We ran r2SCAN+rVV10 on isolated Bi atom on defective free-standing ML 1H-WS2 (one V_S, upper S sublayer) (relaxed adsorption geometry, approach from above) (remark: this method missed its lab check) and found that its height above the sheet's mid-plane is 2.20 Å.